Calculated properties

- Cu-Be compound Cu₂Be (No. 227), along: 1 0 0: r²SCAN ideal tensile strength along ⟨100⟩ 17.0 GPa, strain at ultimate tensile strength (UTS) 14 %